DFT results

According to PBEsol, orthorhombic AlNbO₄ (P2₁2₁2, No. 18) has an ε_s of 49.4. Measurements on AlNbO4 (C2/m) find a static permittivity of 12 (ceramic, at microwave frequency).